Formula; Case; Functional; Remark; Result
glassy InGaZnO4; "Ga atom (neighbours O at 1.79, 1.85, 1.86 and 1.89 Å; nearest metal Zn at 2.83 Å; 3.77 Å from the defect) at interstitial H (charge +1; as a hydroxyl; nearest metals Ga at 2.4 Å, Zn at 2.4 Å, Zn at 2.5 Å, Zn at 2.8 Å and Ga at 2.9 Å)"; r²SCAN ΔSCF; "not checked against measurements; a learned potential made the glass; without the cell's charged background, about 0.2 eV higher per unit of positive charge"; ΔE_B(Ga 2p) with respect to the pristine-film Ga average 0.41 eV
amorphous InGaZnO_x (In/Ga/Zn molar ratio 1/2/1); "Ga atom (neighbours O at 1.83, 1.87, 1.99 and 2.12 Å; H at 1.65 Å; nearest metal Zn at 2.72 Å; 1.65 Å from the defect) at interstitial H (charge -1; as H on metal; nearest metals Ga at 1.7 Å, In at 2.1 Å, In at 2.4 Å, Zn at 2.8 Å and In at 3.0 Å)"; r²SCAN ΔSCF; "not checked against measurements; a learned potential made the glass; usually not the lowest form at this charge; includes a lasting rearrangement of the glass; without the cell's charged background, about 0.2 eV higher per unit of positive charge"; ΔE_B(Ga 2p) with respect to the pristine-film Ga average -0.36 eV
amorphous InGaZnO_x (In/Ga/Zn molar ratio 1/1/4); "Ga atom (with a share of the trapped electrons; neighbours O at 1.88, 1.92 and 2.00 Å; nearest metal In at 2.82 Å; 1.39 Å from the defect) at an O vacancy (charge 0; the missing O was bonded to 1 In, 1 Ga and 1 Zn; nearest metals Ga at 1.4 Å, In at 1.8 Å, Zn at 2.5 Å, In at 3.5 Å and In at 3.5 Å)"; r²SCAN ΔSCF; "not checked against measurements; a learned potential made the glass"; ΔE_B(Ga 2p) with respect to the pristine-film Ga average -0.36 eV
amorphous In-Ga-Zn oxide (In:Ga:Zn = 3:1:2); "Ga atom (neighbours O at 1.85, 1.89, 1.92, 2.06 and 2.30 Å; nearest metal Zn at 3.05 Å; 2.83 Å from the defect) at interstitial H (charge +1; as a hydroxyl; nearest metals Zn at 2.5 Å, In at 2.7 Å, Ga at 2.8 Å, Ga at 3.0 Å and In at 3.1 Å)"; HSE06 ΔSCF on r²SCAN geometries; "not checked against measurements; a learned potential made the glass; the structure isn't a minimum in HSE06; without the cell's charged background, about 0.2 eV higher per unit of positive charge"; ΔE_B(Ga 2p) with respect to the pristine-film Ga average 0.58 eV
amorphous InGaZnO_x (In/Ga/Zn molar ratio 1/3/6); "Ga atom (neighbours O at 1.82, 1.83 and 1.91 Å; H at 1.60 Å; nearest metal Zn at 2.97 Å; 1.6 Å from the defect) at interstitial H (charge -1; as H on metal; nearest metals Ga at 1.6 Å, Zn at 2.0 Å, Zn at 2.1 Å, Zn at 3.2 Å and Zn at 3.3 Å)"; LAK ΔSCF on r²SCAN geometries; "not checked against measurements; a learned potential made the glass; usually not the lowest form at this charge; without the cell's charged background, about 0.2 eV higher per unit of positive charge"; ΔE_B(Ga 2p) with respect to the pristine-film Ga average -0.15 eV
α-GaN; S-H pair (S_N–H_i), charge 0, atom: Ga with 1 H at 1.61 Å, 3 N at 1.95 to 1.96 Å and 1 S at 2.35 Å, 1.6 Å from the defect; HSE06 ΔSCF on r²SCAN geometries; such values missed their lab check, which had only other elements; Ga 2p XPS chemical shift relative to the defect-free host -0.39 eV
amorphous Ga2O3; "Ga atom (neighbours O at 1.85, 1.86 and 1.88 Å; H at 1.59 Å; nearest metal Ga at 3.03 Å; 1.59 Å from the defect) at an O vacancy holding one H (charge -1; as H on metal; the missing O was bonded to 3 Ga; nearest metals Ga at 1.3 Å, Ga at 1.8 Å, Ga at 2.5 Å, Ga at 3.0 Å and Ga at 3.1 Å)"; r²SCAN ΔSCF; "not checked against measurements; a learned potential made the glass; metals trap two of the electrons, and in HSE06 such forms are almost never as stable as charge +1; without the cell's charged background, about 0.2 eV higher per unit of positive charge"; ΔE_B(Ga 2p) with respect to the pristine-film Ga average 0.19 eV
amorphous InGaZnO_x (In/Ga/Zn molar ratio 2/1/1); "Ga atom (with a share of the trapped electrons; neighbours O at 1.81, 1.85 and 1.93 Å; nearest metal In at 2.67 Å; 1.91 Å from the defect) at an O vacancy (charge 0; the missing O was bonded to 3 In and 1 Ga; nearest metals In at 1.8 Å, Ga at 1.9 Å, In at 2.6 Å, In at 3.4 Å and In at 3.6 Å)"; r²SCAN ΔSCF; "not checked against measurements; a learned potential made the glass"; ΔE_B(Ga 2p) with respect to the pristine-film Ga average -0.57 eV
amorphous In-Ga-Zn oxide (In:Ga:Zn = 4:1:1); random atom, defect-free; LAK ΔSCF on r²SCAN geometries; "not checked against measurements; a learned potential made the glass"; "average Ga 2p binding energy shift of 8 sites with respect to the Ga average in the defect-free film -0.02 eV; minimum ΔE_B(Ga 2p) over 8 sites, referenced to the mean for Ga in the defect-free film -0.21 eV; Ga 2p core-level binding energy shift relative to the Ga average in the defect-free film (maximum over 8 sites) 0.36 eV; site-to-site variation (1σ) in the Ga 2p core-level shift across 8 sites 0.19 eV; mean shift in Ga 2p core-electron binding energy (ΔCEBE) across the 4 sites whose first coordination shell is 4 O, measured from the Ga average in the defect-free film 0.06 eV; mean shift in Ga 2p core-electron binding energy (ΔCEBE) across the 3 sites whose first coordination shell is 5 O, measured from the Ga average in the defect-free film -0.11 eV"
amorphous In-Ga-Zn oxide (In:Ga:Zn = 3:1:1); "Ga atom (neighbours O at 1.82, 1.84 and 1.94 Å; H at 1.56 Å; nearest metal In at 3.05 Å; 1.56 Å from the defect) at interstitial H (charge -1; as H on metal; nearest metals Ga at 1.6 Å, Ga at 2.1 Å, Ga at 3.1 Å, In at 3.2 Å and In at 3.2 Å)"; LAK ΔSCF on r²SCAN geometries; "not checked against measurements; a learned potential made the glass; usually not the lowest form at this charge; without the cell's charged background, about 0.2 eV higher per unit of positive charge"; ΔE_B(Ga 2p) with respect to the pristine-film Ga average -0.77 eV
amorphous Al2O3/amorphous InGa3Zn2O8 heterostructure; "Ga atom (bonded to 5 O at 1.94 to 2.06 Å; 0.7 Å into the amorphous Al2O3 from the interface) in a stack"; HSE06 ΔSCF; "atoms' shifts narrowly missed their lab check; one small model of the interface; includes this model's interface dipole"; ΔBE(Ga 2p) vs. the amorphous InGa3Zn2O8 interior mean 0.40 eV
amorphous gallium-zinc oxide (1:2 Ga:Zn); "Ga atom (neighbours O at 1.85, 1.86, 1.86 and 1.90 Å; nearest metal Ga at 2.93 Å; 2.84 Å from the defect) at interstitial H (charge +1; as a hydroxyl; nearest metals Zn at 2.5 Å, Zn at 2.7 Å, Zn at 2.8 Å, Ga at 2.8 Å and Ga at 3.1 Å)"; LAK ΔSCF on r²SCAN geometries; "not checked against measurements; a learned potential made the glass; includes a lasting rearrangement of the glass; without the cell's charged background, about 0.2 eV higher per unit of positive charge"; ΔE_B(Ga 2p) with respect to the pristine-film Ga average -0.04 eV
amorphous In-Ga oxide (In:Ga = 1:5); "metal with a share of the trapped electrons at interstitial H (charge -1; with two electrons trapped on metals)"; LAK ΔSCF on r²SCAN geometries; "not checked against measurements; a learned potential made the glass; without the cell's charged background, about 0.2 eV higher per unit of positive charge; some sites include a lasting rearrangement of the glass; most sites are probably less stable than at charge +1"; "average Ga 2p binding energy shift for 5 sites occupied by Ga, with respect to the Ga average in the defect-free film -0.59 eV; minimum Ga 2p core-level binding-energy shift over 5 Ga sites (relative to the Ga mean in the defect-free film) -0.74 eV; Ga 2p core-level binding energy shift relative to the Ga average in the defect-free film (maximum over 5 sites where the atom is Ga) -0.31 eV; average In 3d binding energy shift for 8 sites occupied by In, with respect to the In average in the defect-free film -0.40 eV; minimum In 3d core-level binding-energy shift over 8 In sites (relative to the In mean in the defect-free film) -0.67 eV; In 3d core-level binding energy shift relative to the In average in the defect-free film (maximum over 8 sites where the atom is In) -0.17 eV"
amorphous InGaZnO_x (In/Ga/Zn molar ratio 1/3/2); "metal with a share of the trapped electrons at an O vacancy holding one H (charge -1; with two electrons trapped on metals)"; HSE06 ΔSCF on r²SCAN geometries; "not checked against measurements; a learned potential made the glass; without the cell's charged background, about 0.2 eV higher per unit of positive charge; some sites may ionize in a larger cell; some sites aren't minima in HSE06; some sites include a lasting rearrangement of the glass; most sites are probably less stable than at charge +1"; "average Ga 2p binding energy shift for 14 sites occupied by Ga, with respect to the Ga average in the defect-free film -0.61 eV; minimum Ga 2p core-level binding-energy shift over 14 Ga sites (relative to the Ga mean in the defect-free film) -1.42 eV; Ga 2p core-level binding energy shift relative to the Ga average in the defect-free film (maximum over 14 sites where the atom is Ga) 0.08 eV"
amorphous InGaZnO_x (In/Ga/Zn molar ratio 2/3/1); "Ga atom (neighbours O at 1.83, 1.89, 1.94 and 2.31 Å; H at 1.61 Å; nearest metal Ga at 2.90 Å; 1.61 Å from the defect) at interstitial H (charge -1; as H on metal; nearest metals Ga at 1.6 Å, Zn at 1.7 Å, Ga at 2.5 Å, Ga at 3.0 Å and In at 3.0 Å)"; r²SCAN ΔSCF; "not checked against measurements; a learned potential made the glass; usually not the lowest form at this charge; includes a lasting rearrangement of the glass; without the cell's charged background, about 0.2 eV higher per unit of positive charge"; ΔE_B(Ga 2p) with respect to the pristine-film Ga average -0.42 eV
amorphous InGaZnO_x (In/Ga/Zn molar ratio 2/2/1); "Ga atom (with a share of the trapped electrons; neighbours O at 1.87, 1.89 and 1.90 Å; nearest metal In at 2.57 Å; 3.64 Å from the defect) at interstitial H (charge -1; as a hydroxyl; nearest metals Ga at 2.3 Å, In at 2.7 Å, Ga at 2.9 Å, In at 2.9 Å and Ga at 2.9 Å)"; LAK ΔSCF on r²SCAN geometries; "not checked against measurements; a learned potential made the glass; metals trap two of the electrons, and in HSE06 such forms are almost never as stable as charge +1; without the cell's charged background, about 0.2 eV higher per unit of positive charge"; ΔE_B(Ga 2p) with respect to the pristine-film Ga average -0.71 eV